| Compound | Space group | System | Functional | Remark | Result |
|---|---|---|---|---|---|
| MoO2 | - | sheet, +4% biaxial strain in its plane | PBE | - | elastic strain energy 67.11 meV per atom; average in-plane stress (tensile positive) 10.69 N/m |
| SbO | Pm-3m, cubic | - | r²SCAN+rVV10 | - | average volume per atom 16.3 Å³/atom |
| Nb₃HfO₈ | Immm, orthorhombic | - | PBE | - | density of states within about 0.4 eV of the Fermi energy 0.555 states/eV per atom |
| HfCdO₃ | C2/m, monoclinic | - | optB86b-vdW | - | computed bandgap energy 2.61 eV |
| Sn3Ge4Si3 | R3m | +5.4% shear strain between [1-100] and [0001] | PBE | - | elastic strain energy 8.053 meV per atom; shear stress component 1.770 GPa |
| GaIn₂P₂As | P3m1, trigonal | +2% (10-10) biaxial strain | GFN1-xTB (tight binding) | - | average volume per atom 25.6 Å³/atom |
| NbS2 | P-3m1 | - | vdW-DF-C09 | - | density of states within about 0.2 eV of the Fermi energy 0.553 states/eV per atom; Fermi-surface average of v_F 4.766 10⁵ m/s |
| AlCu₂Se₂ | I4/mmm, tetragonal | at the lattice parameters of Cu₂TlSe₂ | r2SCAN | - | density of states within about 0.2 eV of the Fermi energy 0.498 states/eV per atom |
| SnCa₂Sb | Amm2, orthorhombic | +0.8% (010) biaxial strain | revTPSS | - | density of states within about 0.2 eV of the Fermi energy 0.558 states/eV per atom; Fermi-surface average of v_F 4.937 10⁵ m/s |
| V₂Re₂S₇Se | Pm, monoclinic | - | optB88-vdW | - | density of states within about 0.4 eV of the Fermi energy 0.547 states/eV per atom |
| NbHf₃O₈ | Amm2, orthorhombic | uniaxial [010] strain of -1% | PET-OMat-S (machine-learned potential) | - | average volume per atom 11.1 Å³/atom |
| Al₂AgCo | P4/mmm, tetragonal | AFM stacking of FM (001) layers | PBEsol | - | cell length a 2.863 Å; c 6.673 Å; ρ_calc 6.703 g/cm^3; mean nearest-neighbour distance 2.544 Å |
| Ti2NbMoAl12 | Pmmm | -0.5% biaxial strain in the (100) plane | PBEsol | - | average volume per atom 15.3 Å³/atom |
| WTa | Cmmm, orthorhombic | - | WC | - | density of states within about 0.2 eV of the Fermi energy 0.710 states/eV per atom; Fermi-surface average of v_F 6.665 10⁵ m/s |
| AgCu₄Cl₅ | Immm, orthorhombic | - | PET-OMat-S (machine-learned potential) | without LO-TO splitting | highest-frequency Γ mode without LO–TO splitting 207 cm^-1 |
| MgK₂C₂O₆ | R-3m, rhombohedral | - | LDA+U | - | computed smallest valence-to-conduction band gap at the same k-point 3.931 eV |